First-principles data

| Formula | System | Functional | Remark | Y 3d5/2 binding energy (referenced to the vacuum level of the adsorbate-free surface, calibrated to one measured line) [eV] |
|---|---|---|---|---|
| hydroxylated bixbyite Y2O3(111), with 3.1 bridging OH per nm² | surface Y atom (bonded to 5 O, and to O of the adsorbate; 1.3 Å below the adsorbate-free surface's top heavy atom; one of 2 alike) beside the adsorbed product of the step O-H* + MoO2Cl2 → O-MoO2Cl* + HCl, coverage 0.52 per nm² | PBEsol ΔSCF on r²SCAN+rVV10 geometries | its lab check passed, but had no case like this; its calibration, in a metal, may not carry over; the product may have lower forms; less sure for a transition metal in a compound | 160.03 |